First-principles data

formula & symmetry & case & functional & remark & surface energy per unit area [J/m²] \\
\hline
orthorhombic Sn8PdPt(100) slab & C222, no. 21 & 13.1 Å thick film & LDA & doubtful: it includes the strain energy of another functional's geometry & 0.95 \\